product complex of the gas-phase ligand exchange Pt(CH3)3Cp + Al(CH3)3 → Pt(CH3)4 + Al(CH3)2Cp, spin singlet by PBE0-D3(BJ)//ωB97X-D3(BJ) (remark: not checked against measurements) -> H_rel (298 K, separated reactants as zero) -32.4 kJ/mol
a-Al2O3/a-InGaZn4O7 stack, O atom (bonded to 2 Ga at 1.89 to 1.99 Å, 1 Al at 1.93 Å and 1 Zn at 2.16 Å; 3.0 Å from the defect's centre; 0.9 Å into the amorphous InGaZn4O7 from the interface) at an O vacancy with added F (charge +1; 0.3 Å into the amorphous Al2O3 from the interface) in a stack by r2SCAN ΔSCF on HSE06 geometries (remark: atoms' shifts narrowly missed their lab check; one small model of the interface) -> O 1s BE shift (reference: mean peak position inside the amorphous InGaZn4O7, defect absent) 1.90 eV
monoclinic HfO2, W–Si complex (W(Hf)–Si(Hf)), total spin moment of 2 μB in the 0 charge state and 1 μB in the -1 charge state, with a metastable structure in the 0 charge state by r2SCAN (remark: may be a broken-symmetry spin state) -> ΔQ (0/-1) 1.36 amu^½ Å, ΔR_max between charge states 0 and -1 0.10 Å
CH3CH(CH3)NCHCH3/NiAl(100) (Al-terminated) by RPBE//rev-vdW-DF2 (remark: the same calculation in rev-vdW-DF2 missed its lab check on binding energies) -> free energy of adsorption with harmonic vibrational contributions at 200 °C and 10 Pa 0.33 eV, free energy of adsorption with harmonic vibrational contributions at 300 °C and 10 Pa 0.62 eV, free energy of adsorption with harmonic vibrational contributions at 400 °C and 10 Pa 0.91 eV
Cr in fcc Ir at the Σ = 11 symmetric tilt boundary, GB plane (113), rotation axis [1-10], Γ = 1/0.86 atoms/nm² by RPBE (remark: the same calculation in r2SCAN missed its lab check) -> E_seg at the most favorable segregation site, relative to a substitutional site in bulk Ir (negative if bound) -0.01 eV
rutile GeO2 in P42/mnm, Si on Ge's site next to a vacancy of O, charge +1, spin 1/2, about C2v symmetry, nucleus: Ge with 6 O at 1.88 to 1.93 Å, 3.41 Å from the atom with the most spin by r2SCAN on HSE06 geometries (remark: this charge is never the stable one; the isotropic part lacks core polarization) -> ⁷³Ge isotropic HF parameter a -45.0 MHz, ⁷³Ge axial hyperfine parameter b (defined by A∥ = a + 2b) -1.46 MHz
α-AlF3 (01-12) surface with one additional AlF3 unit on it, reaction Al* + 3 F* + 3 Hdmae(g) → Al(dmae)3(g) + 3 HF(g) (dmae = 2-dimethylaminoethoxide) at the added Al atom (originally bonded to 5 F), periodic surface cell, 1.92 nm² in area by HSE06-D3(BJ)//r2SCAN+rVV10 (remark: r2SCAN+rVV10 missed its lab check on which materials etch) -> energy of the overall reaction per atom removed 2.99 eV
saturated AlN(10-10) with one Al–NH2 bond per topmost Al and one N–H bond per topmost N, band of the Hf-N stretch of NH2 bonded to Hf (mixed with the antisymmetric Al-N stretch of NH bonded to three Al; one mode per cell) at the reacting site before the step N-H* + N-Hf(NH2)3* → (N)2Hf(NH2)2* + NH3 (earlier: HfCl4 binds at N-H and loses Cl as HCl, then NH3 replaces the grafted group's Cl with NH2, releasing HCl (three times)), computational cell 0.9 nm² in area by r2SCAN+rVV10 (remark: less sure, as it couples to atoms that were held) -> wave number (harmonic) 572 cm^-1
amorphous mixed oxide of indium, gallium and zinc in the atomic proportions 2:1:2, O atom (neighbours Ga at 1.83 Å (which has 4 O), Zn at 1.91 Å (4 O), Zn at 1.97 Å (4 O); 3.27 Å from the defect) at an O vacancy holding one H (charge +1; as H on metal; the missing O was bonded to 1 In, 1 Ga and 1 Zn; nearest metals Ga at 1.7 Å, In at 2.3 Å, Zn at 2.4 Å, In at 3.3 Å and Zn at 3.3 Å) by LAK ΔSCF on r2SCAN geometries (remark: not checked against measurements; a learned potential made the glass; without the cell's charged background, about 0.2 eV higher per unit of positive charge) -> O 1s core-level binding energy shift relative to the O average in the defect-free film -0.09 eV
elementary step cyclo[CH(SiI3)CHCHCHCH]* → C5H5* + SiI3* on hexagonal MoSi2(10-11) (Si termination) by harmonic transition-state theory on optB88-vdW//rev-vdW-DF2 (remark: the same calculation in rev-vdW-DF2 missed its lab check on barriers; the surface itself rearranges; an adsorbate has partly split) -> common logarithm of the rate constant of the back reaction in s⁻¹ per site, at 300 °C and unit coverages 0.5
BSG oxide with a 4:15 B-to-Si atomic ratio (simulation cell Si30B8O72), one H2O molecule, at one cell's bottleneck, in a ring of 8 Si, 2 B and 10 O atoms, centred 2.21 Å from the nearest atom of the undisturbed glass, closest contact H to O 1.86 Å by transition-state theory on r2SCAN+rVV10 (remark: not checked against measurements; the glass is a bond-switching model; may hold only below about 10^5 Pa; a lower path may be missing; uncertain by an order of magnitude or more; a real film may be far more permeable) -> log₁₀ gas permeability in mol·m/(m²·s·Pa), that cell, dilute limit, 25 °C -23.9
a-InGaO (In:Ga = 1:1), O atom (neighbours In at 2.07 Å (which has 6 O), In at 2.16 Å (6 O), In at 2.19 Å (5 O), In at 2.21 Å (5 O)), no defects, quench #7, broadening = 1 eV, energy calibrated to expt. ZnO peak by r2SCAN with half a core hole (remark: not checked against measurements; a learned potential made the glass) -> X-ray absorption cross-section σ at O K-edge peak 1 of 2 1.20 Mb, O K-edge XANES peak height (absolute cross section, 2nd of 2 peaks) 1.05 Mb
bare C54-TiSi2(001), Cl atom (bonded to Mo, and to Ti of the surface; one of 3 alike) of intact adsorbed MoOCl4, coverage 0.64 per nm² by r2SCAN on r2SCAN+rVV10 geometries (remark: the thin slab distorts; the surface is metastable, as it has a lower form; partly dissociated, with a bond stretched by over 18%; at best metastable, as a reacted form is lower) -> Bader charge on Cl in the ground state -0.62 e, final-state partial charge on Cl from Bader analysis, including the charge of the core hole -0.04 e, increase in the adsorbate's Bader electron population with the core hole (an overestimate of the charge transfer) 0.57, full span of initial-state Cl 2p3/2 XPS shifts within the set of like atoms (highest − lowest) 0.20 eV
Cu in Fm-3m, cleavage through a sheet of Li on Cu sites in the (100) plane, 3.92 Li atoms/nm² (1 per 4 primitive surface cells), charge-neutral supercell, cleaved between atomic layers 1.79 Å apart by r2SCAN (remark: this method missed its lab check) -> E_seg per Li atom (bulk → relaxed cleavage surface, negative values weaken cohesion) -0.64 eV, relative change in relaxed cleavage energy compared with the pristine crystal -11.6 %
isolated Ti adatom on Mo(110) under 3% biaxial compressive strain by PBEsol (remark: not checked against measurements) -> adatom migration barrier for hopping in the most favourable direction 0.289 eV
amorphous-phase HfAl2O5, one N2 molecule, at one cell's bottleneck, in a ring of 3 Al, 2 Hf and 5 O atoms, centred 1.62 Å from the nearest atom of the undisturbed glass, closest contact N to O 2.20 Å by r2SCAN+rVV10 (remark: not checked against measurements; a learned potential made the glass; bonds of the glass change; for the intact gas, which may also react with the glass) -> activation energy for permeation, from the gas phase to the top of the easiest path through the glass 4.44 eV, energy barrier for diffusion along the easiest path through the glass (highest point minus lowest-energy site) 3.63 eV, ZPE correction to the permeation barrier 0.07 eV